formula & space group & system & theory & remark & result \\
\hline
orthorhombic IrNb & Pmma & Ti substituting for Nb (site 2 of 2), 1 in 12 & HISS & doubtful: the cells may differ in a second way, such as a distortion that only some of them made, so their differences needn't come from the stated change & D(E) averaged from about 0.4 eV below to about 0.4 eV above E$_{F}$ 0.297 states/eV per atom \\
monoclinic TiTa$_{3}$C$_{3}$Si & Cm & - & HSE03 & - & calculated band gap E$_{g}$ 0.00 eV \\
Co$_{2}$NbMg & - & (110)-oriented film, about 11 Å thick, with Ag for the outermost Mg & HSE06 & - & calculated band gap E$_{g}$ 0.00 eV \\
orthorhombic Al$_{2}$GaCuRh$_{2}$Hf$_{3}$ & Amm2 & - & r²SCAN+SOC & doubtful: it includes the strain energy of another functional's geometry & formation energy from the elements -0.76 eV per atom \\